Computed values

At the ωB97X-D3(BJ) level, the product complex of the gas-phase protolysis Ni(EtCp)2 + CH3OH → Ni(CH3O)(EtCp) + EtCpH (triplet; EtCpH: 1-ethylcyclopentadiene) shows a Ni–C separation for the bond that undergoes scission in the reaction of 2.49 Å, a bond order (Mayer) of the Ni–C bond broken on going from reactants to products of 0.40, a H–O separation for the bond that undergoes scission in the reaction of 4.59 Å, a bond order (Mayer) of the H–O bond broken on going from reactants to products of 0.00, a d(Ni–O) for the bond formed by the reaction of 1.81 Å and a Mayer bond index of the Ni-O bond that the reaction creates of 0.89. At the r2SCAN on rescaled PBEsol geometries level, an unsupported (111) film with a thickness of 1 nm, made of Ni [Fm-3m, cubic] (5-atomic-layer-thick film) shows a maximum atomic magnetic moment of 0.81 μ_B, a min. on-site moment μ<sub>min</sub> (negative if antiparallel to μ<sub>max</sub>) of 0.69 μ_B and a Σμ_i over all atoms in the 5-atom cell of 3.89 μ_B. At the r2SCAN+rVV10 level, H_i near the a-Al<sub>2</sub>O<sub>3</sub>/1L-WSe<sub>2</sub> interface (0.4 Å from interface 2 on the monolayer WSe<sub>2</sub> side, q = +1: bonded to 1 O, q = -1: bonded to 1 Al) (remark: one site in one model; includes a wider rearrangement of the stack; not converged with the cell's size; its depth differs with its charge; the same calculation in HSE06 missed its lab check) shows a U_eff = E(q+1) + E(q−1) − 2E(q) at q = 0 of -1.94 eV. At the r2SCAN on r2SCAN+rVV10 geometries level, the reaction B-N + CH3OH → B-OCH3 + H-N of one molecule with one B-N bond in amorphous SiBCN (hydrogen content 8 at.%, cell composition Si₂₈B₂₄N₅₄C₈H₁₀) (for one 1.43 Å bond taken as typical, between an attacked B with 2 N and 1 C nearest neighbours and a leaving N with 2 B and 1 Si at 107° and 120° to the bond) (remark: the same calculation in r2SCAN+rVV10 missed its lab check on reaction energies; the glass is a bond-switching model; other bonds change too; this glass's gap and easiest reactions may be those of defects; the attacked bond doesn't fully break) shows an energy of the product minus that of the free molecule plus the empty glass of 0.17 eV. According to LAK on r2SCAN geometries, a Zn atom (bonded to 4 O; 3.28 Å from the defect) at an O vacancy with one H 3.9 Å away (charge -1; as H on metal; the missing O was bonded to 3 Ga; the metals nearest to the vacant site are Ga at 1.3 Å, Ga at 1.5 Å, Zn at 1.8 Å, Zn at 3.2 Å and Zn at 3.3 Å) in amorphous Ga-Zn-O with Ga:Zn = 1:1 (remark: such values missed their lab check; a learned potential made the glass; metals trap two of the electrons) has a nuclear quadrupole coupling constant C_Q of ⁶⁷Zn of 25.1 MHz. According to r2SCAN-D4//ωB97X-D3(BJ), the gas-phase dissociative ionization e⁻ + Sc(NH2)(OEt)2 → Sc(OEt)2 + NH2⁺ + 2 e⁻ (remark: not checked against measurements) has a thermochemical onset at 0 K of 15.14 eV. At the harmonic transition-state theory on optB88-vdW//rev-vdW-DF2 level, the reaction SiI3OH* → SiI3* + OH* on Si-terminated hexagonal MoSi2(10-11) (remark: the same calculation in rev-vdW-DF2 missed its lab check on barriers; the surface itself rearranges) shows a log10 k<sub>fwd</sub> (s⁻¹) at 200 °C of 3.7, a log10 k<sub>fwd</sub> (s⁻¹) at 300 °C of 5.2, a log10 k<sub>fwd</sub> (s⁻¹) at 400 °C of 6.2 and a reactive sticking coefficient at 300 °C (log10) of -5.3. According to rev-vdW-DF2//r2SCAN+rVV10, F-covered α-quartz SiO<sub>2</sub>(0001) (9.7 F nm⁻²) with 2.8 HF nm⁻² adsorbed (1.44 nm² supercell) (remark: a rebuilt layer, which a real surface needn't reach) has a vacuum level offset between the modified and unmodified surfaces (modified minus unmodified), referenced to the bulk-like region of the slab of 0.01 eV. According to RPBE//rev-vdW-DF2, dissociation of adsorbed cyclo[C(CH<sub>3</sub>)(SiCl<sub>2</sub>)CHCHCHCH] into adsorbed cyclo[C(CH<sub>3</sub>)(SiCl)CHCHCHCH] and adsorbed Cl on the Si-terminated ZrSi<sub>2</sub>(021) slab (axis convention c < a < b) has a barrier height from the adsorbed reactant to the transition state of 0.59 eV. According to HSE06, Mg on C's site in C [Fd-3m] (net spin 3 μB at charge +1 and 2 μB at charge 0) (remark: such values missed their lab check) has a photoluminescence linewidth at 0 K for recombination of a conduction-band electron with the defect in charge state +1 of 0.27 eV and a FWHM at 0 K of the luminescence from hole capture by a centre of charge 0 of 0.27 eV. At the RPBE//rev-vdW-DF2 level, the reaction Ru(C6H6)(tmm)* → Ru(cyclo[CCHCHCHCHCH])(tmm)* + H* on Ru(0001) precovered with 7.5 NH per nm² (1.59 nm² cell, tmm: trimethylenemethane) (remark: the layer has a lower arrangement that the search missed; the barrier may be too high, as the path starts above the reactants' lowest state; the reactant is unbound in this method, so this means little) shows a barrier height from the adsorbed reactant to the transition state of 0.35 eV. At the HSE06 level, a Tc-on-Ti substitution in rutile TiO<sub>2</sub> [P4<sub>2</sub>/mnm, tetragonal] (spin-1 center in the +1 charge state, symmetry close to C2) shows a net spin magnetization summed over all O sites of 0.35 electrons, a net spin magnetization summed over all Tc sites of 1.56 electrons and a net spin magnetization summed over all Ti sites of 0.10 electrons. At the HSE06 on r2SCAN+rVV10 geometries level, the polar Pca2₁ phase of HfO<sub>2</sub> with 12.5 cat.% Al and compensating vacancies on 3.12% of O sites (ε = -2% (biaxial), (111) film, Hf<sub>28</sub>Al<sub>4</sub>O<sub>62</sub> SQS supercell, uniform P reversal, oxygen moving across the cation planes via a Pbcm structure) (remark: not checked against measurements; a more distorted form of the stress-free polar phase is lower) shows a ferroelectric switching barrier of 175.1 meV per formula unit. According to PBE0-D3(BJ)/SMD//B3LYP-D4 with 12 explicit outer waters, the reaction [Co(H<sub>3</sub>SiO<sub>4</sub>)(H<sub>2</sub>O)<sub>5</sub>]²⁺ + H<sub>3</sub>SiO<sub>4</sub>⁻ ⇌ [Co(H<sub>3</sub>SiO<sub>4</sub>)<sub>2</sub>(H<sub>2</sub>O)<sub>4</sub>]⁺ + H<sub>2</sub>O in aqueous solution (ligand, in any protonation state: silicate) (remark: the same calculation in ωB97M-V/SMD missed its lab check; the method's mean absolute error on like measurements is 3.3 log units) has a log stability constant (log₁₀ K) at 25 °C of 4.9. At the r²SCAN level, Os impurity in Pd<sub>2</sub>Si [P-62m, hexagonal] (Δμ<sub>i</sub> ≤ 0 and vacancy E<sub>f</sub> ≥ 0 as the only bounds on the rich limits, no limits from other compounds) (remark: not checked against measurements; this route is in doubt) shows an equilibrium activation energy for diffusion by the interstitial mechanism, relative to its most stable site (Pd-rich limit) of 2.58 eV and an equilibrium activation energy for diffusion by the interstitial mechanism, relative to its most stable site (Si-rich limit) of 3.62 eV. According to ωB97M-V/C-PCM//B3LYP-D4, rupture of the Si-O bond of Si(OH)<sub>2</sub>-O in cyclic Si(OH)<sub>2</sub>O(SiH<sub>2</sub>O)<sub>4</sub> by HF<sub>2</sub>⁻ in water, Si(OH)<sub>2</sub>O(SiH<sub>2</sub>O)<sub>4</sub> serving as a cluster model of SiO<sub>2</sub> (plus 3 explicit H2O, etchant conc. 1 M, proceeding associatively) (remark: this method missed its lab check) has a free energy ΔG of the reaction intermediate referenced to infinitely separated reactants (adduct, 25 °C) of 16.7 kJ/mol. According to r²SCAN, In migration by the vacancy mechanism in Ag [Fm-3m] (path: the lowest for long-range travel, on Ag's site, paired with a vacancy of Ag) (remark: a rival form or path lies close; the same calculation in PBEsol missed its lab check) has a lowest eigenvalue of the saddle-point elastic dipole tensor relative to the orientation-averaged ground state (positive for lattice expansion) of -0.1 eV, a middle eigenvalue of ΔP = P<sub>saddle</sub> − ⟨P<sub>ground</sub> state⟩, with ⟨ ⟩ the average over orientations (positive for lattice expansion) of 0.5 eV and a largest eigenvalue of ΔP<sub>ij</sub> = P<sub>ij</sub>(saddle) − ⟨P<sub>ij</sub>(ground state)⟩ averaged over orientations (positive for lattice expansion) of 5.5 eV. At the r2SCAN+rVV10//rev-vdW-DF2 level, Si<sub>2</sub>H<sub>6</sub>* → 2 SiH<sub>3</sub>* on Br-precovered Mo(110) (3.6 Br/nm²) (supercell area of 1.12 nm²) (remark: the same calculation in rev-vdW-DF2 missed its lab check on clean surfaces' barriers; an adsorbed state may be short-lived; the barrier may be far too high, as the path may not begin at the reactant's lowest pose; only an estimate, as no saddle converged) shows an E<sub>a</sub> of the reverse step, with the products adsorbed apart as the reference of 0.86 eV. According to HSE06 ΔSCF on r2SCAN+rVV10 geometries, an N atom (in C7H12NOZr; bonded to 2 C and Zr, and to Ga of the surface) of the adsorbed product of the step O-Zr(C5H5)(NMe2)2* + H2O → O-Zr(C5H5)(NMe2)(OH)* + HNMe2 (earlier: ZrCp(NMe2)3 binds at O-H and loses NMe2 as HNMe2) on amorphous InGaZnO<sub>4</sub> with a surface OH density of 6.9 nm⁻² (at a coverage of 0.86/nm²) (remark: not checked against measurements; one small patch, and a learned potential made the glass; the surface is metastable, as it has a lower form; the product may have lower forms) has a N 1s CLS relative to gas-phase ZrCp(NMe2)3 reference (N bonded to 2 C and Zr, mean over 3 atoms) of 0.66 eV. At the harmonic transition-state theory on RPBE//rev-vdW-DF2 level, the reaction MoF<sub>6</sub>* → MoF<sub>5</sub>* + F* on Si-terminated Mo<sub>3</sub>Si(110) precovered with 5.9 CH<sub>3</sub> per nm² (supercell area of 1.35 nm²) (remark: the layer rearranges into a higher form than its reference, and a lower one may exist; DFT didn't follow the whole path; may be too fast, as any rise to the separated fragments isn't counted) shows a log10 k<sub>fwd</sub> (s⁻¹) at 200 °C of -0.5, a log10 k<sub>fwd</sub> (s⁻¹) at 300 °C of 1.6 and a log10 k<sub>fwd</sub> (s⁻¹) at 400 °C of 3.0. According to optB88-vdW//rev-vdW-DF2, TiBr<sub>4</sub>* on Al-terminated Al<sub>3</sub>Ti(110) precovered by CH<sub>3</sub>* at 7.1 nm⁻² (supercell area of 1.4 nm²) (remark: the layer has a lower arrangement that the search missed; the search may have missed a lower arrangement of the layer; the layer is metastable; a rough estimate, and no saddle) has an energy required to push the molecule through the adsorbed layer, relative to the gas of 1.14 eV. At the DD-PBE0 on HSE06 geometries level, a complex of a F-on-O substitution and the H interstitial in theta-Al<sub>2</sub>O<sub>3</sub> (charge +1, spin 1/2, on the O site with 3 Al at a mean 1.83 Å, about C1 symmetry, nucleus: O with 3 Al at 1.77 to 1.87 Å, 2.28 Å from the atom with the most spin) (remark: this charge is never the stable one) shows a Fermi contact hyperfine coupling a<sub>iso</sub> of ¹⁷O of -34.8 MHz, a ¹⁷O anisotropic hfi parameter (A∥ − a)/2 of -6.12 MHz, a ¹⁷O quadrupole coupling constant of 3.31 MHz and a Voronoi atomic spin population ρ of 0.035 electrons. At the HSE06 level, a complex of a Mn-on-Ga substitution and a P-on-N substitution in GaN (charge +1, spin 3/2, about Cs symmetry, nucleus: N with 1 Mn at 1.89 Å and 3 Ga at 1.98 to 1.99 Å, 1.89 Å from the atom with the most spin) shows a ¹⁴N isotropic hyperfine coupling constant of -4.58 MHz, an axial part b of the ¹⁴N hyperfine interaction (A∥ = a<sub>iso</sub> + 2b) of -2.73 MHz, a C<sub>Q</sub>(¹⁴N) of 1.14 MHz, a η of 0.37, a Voronoi atomic spin population ρ of -0.092 electrons and a spin-up minus spin-down s occupation in the atom's PAW sphere of -0.007 electrons. At the PBEsol on r2SCAN geometries level, Ga_i in amorphous LaAlO<sub>3</sub> (total charge +2, E<sub>F</sub> halfway between the band edges, sample mean over cells with the metal at each cell's lowest-energy site) (remark: not checked against measurements; a learned potential made the glass; the glass settled further in some cells) shows a dissolution energy relative to bulk Ga of 0.88 eV and a solution energy relative to a free gallium atom of -2.19 eV. According to HSE06, a Rh-on-Ga substitution in GaAs (spin-polarized, total moment 0 μB at charge state +2 and 1 μB at charge state +1) (remark: one charge would lose its carrier to a band) has a ΔQ in the one-dimensional configuration coordinate diagram (+2/+1) of 2.71 amu^½ Å and a maximum displacement of any atom between the q = +2 and q = +1 geometries of 0.13 Å. According to PBEsol, the Zn–vacancy pair moving on the Al sublattice in AlAs (path: the lowest for long-range travel, charge -4) (remark: the pair may not be bound; a rival form or path lies close; not checked against measurements) has a lowest eigenvalue of the saddle-point elastic dipole tensor relative to the orientation-averaged ground state (positive for lattice expansion) of -2.4 eV, a middle eigenvalue of ΔP = P<sub>saddle</sub> − ⟨P<sub>ground</sub> state⟩, with ⟨ ⟩ the average over orientations (positive for lattice expansion) of -0.4 eV and a largest eigenvalue of ΔP<sub>ij</sub> = P<sub>ij</sub>(saddle) − ⟨P<sub>ij</sub>(ground state)⟩ averaged over orientations (positive for lattice expansion) of 3.5 eV. At the DD-RSH-CAM level, a Co-on-Al substitution in ordered In<sub>0.25</sub>Al<sub>0.75</sub>As [P-43m, cubic] (alloy with an ordered atomic arrangement) (remark: may be too deep; less sure for a partly filled d or f shell; this method missed its lab check) shows a (0/1-) level relative to the valence band maximum of 0.25 eV and a (0/1-) level's depth below the conduction band minimum of 2.01 eV. According to r2SCAN+rVV10, a parallel bilayer of GaS with its upper layer shifted 5/12 of the cell's long diagonal from AbbA AbbA stacking (under a vertical pressure of 1 GPa, sites lettered from the bottom, anions in capitals, AbbA BccB is at 1/3) (remark: not checked against measurements) has a stacking energy (enthalpy) relative to AbbA BccB of 11.56 meV per unit cell, a van der Waals gap (distance between facing atomic planes) of 3.082 Å and a change in electrostatic potential from the bottom vacuum to the top vacuum of -10.5 mV. According to ωB97M-V/C-PCM//B3LYP-D4, the aqueous cleavage of the Zn-O bond of Zn(OH)(H2O)2-OIn(OH)2(H2O) (a cluster model of an oxide of In, Ga, Zn or Sn, such as IGZO or ITO) by acid hydrolysis with H3O⁺ (3 extra explicit H2O, [etchant] = 1 M, hydrolysis pathway) (remark: this method missed its lab check; includes the metal's uptake of water; the metal may hold too few waters; forms with a further bridge, which can be much lower, were left out) has a G(TS) − ΣG(isolated reactants) for Zn–O bond cleavage at 25 °C of -46.6 kJ/mol and a free energy of the product complex with respect to the isolated reactants at 25 °C of -58.7 kJ/mol. According to PBE0-D3(BJ) on r2SCAN+rVV10 geometries, the reaction Ga-O + NH3 → Ga-NH2 + H-O of one molecule with one Ga-O bond in a-Ga<sub>2</sub>O<sub>3</sub> (single site chosen for a low-energy TS and product: bond length 1.79 Å, Ga under attack bound to 4 O, departing O bound to 2 Ga with a bond angle of 103°) (remark: barely checked against measurements; a learned potential made the glass; other bonds change too; probably about 0.2 eV too low, to judge by coupled cluster on molecules; the search is unsure in glasses with a metal; the attacked bond doesn't fully break; includes a lasting rearrangement of the glass) has a transition state energy E<sub>TS</sub> (referenced to the free gas and pristine glass) of -0.21 eV. At the r2SCAN+rVV10//rev-vdW-DF2 level, the reaction Al(CH3)3* → Al(CH3)2* + CH3* on Rh(211) precovered with 1.7 hfac per nm² (1.78 nm² cell, hfac: hexafluoroacetylacetonate) (remark: the same calculation in rev-vdW-DF2 missed its lab check on clean surfaces' barriers; the layer has a lower arrangement that the search missed; the layer rearranges into a higher form than its reference, and a lower one may exist; the search may have missed a lower arrangement of the layer; the slab's lower magnetic state isn't used) shows an apparent activation barrier, referenced to the gas-phase reactant of -2.39 eV. According to RPBE//r2SCAN+rVV10, the reaction Cu(N2H4)2* + Cl* → Cu vacancy + CuCl(N2H4)2(g) at a top Cu atom (originally bonded to 3 Cl) on (110) CuCl surface (1.60 nm² supercell) (remark: not checked against measurements; the whole slab distorted, so it may not be the real surface) has an E<sub>des</sub>(etch product) of 0.65 eV.